Computed values

Calculations on gaseous LaCp⁺ (doublet, cation of: (cyclopentadienyl)lanthanum) with ωB97X-D3(BJ) yield a shortest distance from the central lanthanum atom to a ligand carbon atom of 2.619 Å and a largest La–C separation between centre and ligand of 2.688 Å.
Calculations on Al(CH3)ClI adsorbed on Al-terminated θ-CuAl2(001) with detailed balance with unit sticking on RPBE//rev-vdW-DF2 (remark: the same calculation in rev-vdW-DF2 missed its lab check on binding energies) yield a common logarithm of the desorption rate coefficient k_des in s⁻¹ at 200 °C of 7.1, a common logarithm of the desorption rate coefficient k_des in s⁻¹ at 300 °C of 8.9 and a common logarithm of the desorption rate coefficient k_des in s⁻¹ at 400 °C of 10.1.
With rev-vdW-DF2//r2SCAN+rVV10, we obtain for the etch step (*O)2SiF2 + FNO(g) → (*O)SiF3 + *ONO (FNO breaking the Si-O back bond; once the site has reacted with 1 HF) on amorphous SiO2 surface bearing 4.1 OH per square nanometer (cleavage of the 1.61 Å bond of the Si initially coordinated by F at 1.57 and 1.58 Å and O at 1.60 and 1.61 Å, cell area 1.45 nm²) (remark: not checked against measurements; one patch of a glass that a learned potential made; one site of one small amorphous model; the surface is metastable, as it has a lower form) a reactant adsorption energy (negative if bound) of -0.48 eV, a ΔE (separated reactants → product) of -0.41 eV and a product energy relative to the separated reactants at the best site found of -0.50 eV.
With transition-state theory on optB88-vdW//r2SCAN+rVV10 (no better than guessing on published processes), we obtain for the initial uptake of RuO4 after the inhibitor 1-hexyne (100 Pa; a full layer wherever it stays) on clean Cu(111) vs. SiOCH modelled as methylated a-SiO2 with 2.8 Si-CH3/nm² and 1.4 OH/nm² (gas-phase precursor at a pressure of 10 Pa) (remark: r2SCAN+rVV10 missed its lab check on sticking probabilities; first steps on ideal surfaces, not a film's selectivity; one patch of a glass that a learned potential made; the slab may have a lower form; this approach missed its lab check on selectivity; uptake on Cu(111) is rough; uptake on SiOCH may be too low) a log10 uptake rate on Cu(111) minus log10 uptake rate on SiOCH at 150 °C of 12.0 and a log10 uptake rate on Cu(111) minus log10 uptake rate on SiOCH at 250 °C of 4.2.
Calculations on an O atom (bonded to 1 In and 2 Ga at 1.92 to 2.12 Å) in a-InGaZnO4 at a low density of 5.53 g/cm³ (defect-free quenched configuration #6) with r2SCAN meta-GGA (remark: such values missed their lab check; a learned potential made the glass) yield an oxygen-17 quadrupolar coupling C_Q of 6.49 MHz and a quadrupole asymmetry parameter η of 0.43.
With DD-RSH-CAM, we obtain for the point defect P_{Se} in arsenic selenide (C2/m) (4i Wyckoff site, 3 As neighbours, mean distance 2.64 Å) (remark: this method missed its lab check) a charge-state transition level (+/-) referenced to the VBM of 0.17 eV and a charge-state transition level (+/-) under the CBM of 0.77 eV.
Calculations on InMe3 adsorbed on Si0.5Ge0.5(100), with OH on each dimer's Si and H on its Ge, on alternate sides of the row (coverage 0.82 per nm², intact) with r2SCAN+rVV10 (remark: not checked against measurements; one random arrangement of the alloy; at best metastable, as a reacted form is lower in r2SCAN+rVV10) yield an adsorption energy, defined as E(adsorbate/surface) − E(surface) − E(free adsorbate) of -1.08 eV.
Calculations on cleavage on the (111) plane of Mo (Im-3m) (cut between atomic planes 0.91 Å apart) with r2SCAN meta-GGA yield an unrelaxed E_sep (opening δ = 0.15 Å) of 0.151 J m-2, an unrelaxed E_sep (opening δ = 0.3 Å) of 0.552 J m-2, an unrelaxed E_sep (opening δ = 0.45 Å) of 1.094 J m-2, an unrelaxed E_sep (opening δ = 0.6 Å) of 1.710 J m-2, an unrelaxed E_sep (opening δ = 0.67 Å) of 2.008 J m-2 and an unrelaxed E_sep (opening δ = 0.8 Å) of 2.558 J m-2.